Q: What does DFT (PBEsol) give for Ta4Ti3VFe4 (P2/m)?
A: The density of states within about 0.4 eV of the Fermi level is 1.031 states/eV per atom, the spin polarisation near the Fermi level is -0.09 %, the shear modulus (Hill average) is 80.61 GPa, the Young's modulus (Hill average) is 214.2 GPa, the highest zone-centre vibration of the computed cell is 409.1 cm⁻¹ and the largest spin moment on one atom is 0.513 μB.

Q: What does r2SCAN meta-GGA give for neutral V_Tl (site 2 of 2) in monoclinic FrTl₂In (P2₁/m, no. 11) (32-atom cell)?
A: The density of states within about 0.4 eV of the Fermi level is 0.442 states/eV per atom.

Q: What does r²SCAN+rVV10 give for neutral Arᵢ in tetragonal Sc₂FeAl₄Si₂ (I4/mmm, no. 139) (36-atom cell)?
A: The density of states within about 0.4 eV of the Fermi level is 0.383 states/eV per atom.

Task: estimate the DFT (PBEsol) result for rhombohedral SrPdZnGa (R3m, no. 160).
Answer: density of states within about 0.4 eV of the Fermi level 0.475 states/eV per atom

Q: What does DFT (PBEsol) give for cubic VNi₂Ga (Fm3̄m, no. 225)?
A: The density of states within about 0.4 eV of the Fermi level is 1.048 states/eV per atom.

Q: What does SCAN+rVV10 give for neutral V_Hf (next to 4 C and 2 N) in tetragonal HfZrCN (P4mm, no. 99) (48-atom cell)?
A: The density of states within about 0.4 eV of the Fermi level is 0.217 states/eV per atom.

Q: What does r2SCAN meta-GGA give for Ni_Pd (6-fold site) in monoclinic Pd₇ZnAs₂Te₂ (C2/m, no. 12) (1 in 28)?
A: The density of states within about 0.4 eV of the Fermi level is 0.419 states/eV per atom.

Q: What does HSE06 hybrid DFT give for a neutral Al vacancy (site 1 of 2) in In2Al2N3P (P3m1) (32-atom cell)?
A: The density of states within about 0.4 eV of the Fermi level is 0.159 states/eV per atom.

Q: What does vdW-DF-cx give for hexagonal Ta₂V₃Sn (P6₃/mmc, no. 194)?
A: The density of states within about 0.4 eV of the Fermi level is 1.101 states/eV per atom.

Q: What does r²SCAN+rVV10 give for neutral V_Ni (next to 8 Ni, 2 Ru and 2 Zn) in tetragonal RuNi₆Zn (P4/mmm, no. 123) (32-atom cell)?
A: The density of states within about 0.4 eV of the Fermi level is 0.766 states/eV per atom, the spin polarisation near the Fermi level is -32.10 %, the net spin moment of the cell is 20.79 μB and the largest spin moment on one atom is 1.669 μB.

Q: What does r²SCAN+SOC give for neutral Ti_Si in tetragonal TiPd₅Si (P4/mmm, no. 123) (28-atom cell)?
A: The density of states within about 0.4 eV of the Fermi level is 0.356 states/eV per atom.

Task: estimate the r²SCAN+rVV10 result for S_N (site 2 of 2) in triclinic Ta₂WCN₂ (P1, no. 1) (1 in 12).
Answer: density of states within about 0.4 eV of the Fermi level 0.192 states/eV per atom

Task: estimate the DFT (PBEsol) result for Ga_Al (site 1 of 3) in rhombohedral Sr₄CaAl₉ (R3̄m, no. 166) (11.1% Ga).
Answer: density of states within about 0.4 eV of the Fermi level 0.466 states/eV per atom

Task: estimate the SOGGA11 result for a neutral Ge-on-Ga antisite (site 2 of 3) in Ba4Ga3Ge (Pmm2) (32-atom cell).
Answer: density of states within about 0.4 eV of the Fermi level 0.779 states/eV per atom

Task: estimate the r²SCAN-L result for Hg_Na in cubic NaInGe (F4̄3m, no. 216) (1 in 8).
Answer: density of states within about 0.4 eV of the Fermi level 0.162 states/eV per atom

Q: What does HSE06 hybrid DFT give for Fe_Ru in cubic Ta₃Ru (Fm3̄m, no. 225) (1 in 8)?
A: The density of states within about 0.4 eV of the Fermi level is 0.608 states/eV per atom.

Task: estimate the r2SCAN meta-GGA result for Zn_Fe (next to 4 Fe and 4 Sn) in cubic Fe₃Sn (Fm3̄m, no. 225) (8.33% Zn).
Answer: density of states within about 0.4 eV of the Fermi level 0.652 states/eV per atom, spin polarisation near the Fermi level -51.84 %, net spin moment of the cell 28.23 μB and largest spin moment on one atom 2.823 μB

Task: estimate the AM05 result for Au substituting for Ag (site 3 of 3) in CoAg (P-3m1) (4.17% Au).
Answer: density of states within about 0.4 eV of the Fermi level 0.853 states/eV per atom, spin polarisation near the Fermi level -59.02 %, net spin moment of the cell 37.94 μB and largest spin moment on one atom 1.662 μB

Task: estimate the HSE06 hybrid DFT result for Sn_C (site 6 of 8) in monoclinic W₃Si₅C₈ (Pm, no. 6) (1 in 16) (remark: doubtful: the cell isn't fully relaxed).
Answer: density of states within about 0.4 eV of the Fermi level 0.165 states/eV per atom

Task: estimate the DFT (PBEsol) result for neutral In_Nb (site 2 of 2) in hexagonal Nb₄NiInC₂ (P6̄m2, no. 187) (32-atom cell).
Answer: density of states within about 0.4 eV of the Fermi level 0.521 states/eV per atom

Q: What does HSE12 give for Cd substituting for Al in Sc2AlSi2 (P4/mbm) (1 in 6)?
A: The density of states within about 0.4 eV of the Fermi level is 0.240 states/eV per atom.

Q: What does r²SCAN+rVV10 give for Hf_In in rock salt indium(III) phosphide (25% Hf)?
A: The density of states within about 0.4 eV of the Fermi level is 0.217 states/eV per atom.

Q: What does DFT (PBEsol) give for Ca_Mn in tetragonal manganese distannide (I4/mcm, no. 140) (25% Ca)?
A: The density of states within about 0.4 eV of the Fermi level is 0.607 states/eV per atom, the spin polarisation near the Fermi level is -20.80 %, the net spin moment of the cell is 6.194 μB and the largest spin moment on one atom is 3.452 μB.

Task: estimate the DFT (PBEsol) result for neutral Mg_Al in hexagonal Mg₂TaAlB₈ (P6/mmm, no. 191) (48-atom cell).
Answer: density of states within about 0.4 eV of the Fermi level 0.171 states/eV per atom

Q: What does r2SCAN meta-GGA give for Sc6PtSe5 (C2/m)?
A: The density of states within about 0.4 eV of the Fermi level is 0.434 states/eV per atom.

Task: estimate the r²SCAN+D3(BJ) result for O_Se (site 6 of 6) in trigonal Hf₄SSe₆Te (P3m1, no. 156) (1 in 24) (remark: doubtful).
Answer: density of states within about 0.4 eV of the Fermi level 0.124 states/eV per atom

Task: estimate the OFR2 result for Ti_Hf (11-fold site) in hexagonal Hf₂Ge (P6̄2m, no. 189) (1 in 18).
Answer: density of states within about 0.4 eV of the Fermi level 0.519 states/eV per atom

Q: What does rev-vdW-DF2 give for hexagonal V₂W₃N₅ (P6̄m2, no. 187)?
A: The density of states within about 0.4 eV of the Fermi level is 0.396 states/eV per atom.

Task: estimate the r2SCAN meta-GGA result for Mg substituting for In in Cu2In (Fd-3m) (1 in 8) (remark: doubtful).
Answer: density of states within about 0.4 eV of the Fermi level 0.321 states/eV per atom

Q: What does N12 give for tetragonal Zr₄PdAu (P4/mmm, no. 123)?
A: The density of states within about 0.4 eV of the Fermi level is 0.689 states/eV per atom.

Task: estimate the MVS result for orthorhombic Pt₂CuAl (Pmmm, no. 47).
Answer: density of states within about 0.4 eV of the Fermi level 0.229 states/eV per atom

Task: estimate the HSE12s result for paramontroseite vanadium(IV) oxide.
Answer: density of states within about 0.4 eV of the Fermi level 0.000 states/eV per atom and largest spin moment on one atom 0.885 μB